Calculated properties

monoclinic Ca2Ga2LaNi4 in C2/m by r2SCAN => average Bader volume per Ca atom 14.2 Å3, average Bader volume per La atom 23.6 Å3, average Bader volume per Ni atom 18.9 Å3, average Bader volume per Ga atom 20.4 Å3
orthorhombic InIrMg in Pmmm by r2SCAN => average Bader volume per Mg atom 7.0 Å3, average Bader volume per Ir atom 31.6 Å3, average Bader volume per In atom 22.7 Å3
monoclinic BaHo4O17Si5 in P21/m by r2SCAN => average Bader volume per Ba atom 25.0 Å3, average Bader volume per Ho atom 13.4 Å3, average Bader volume per Si atom 2.8 Å3, average Bader volume per O atom 15.6 Å3
monoclinic Br8Hg2PtTl2 in C2/m by r2SCAN+rVV10 => average Bader volume per Tl atom 30.6 Å3, average Bader volume per Hg atom 23.8 Å3, average Bader volume per Pt atom 21.9 Å3, average Bader volume per Br atom 32.5 Å3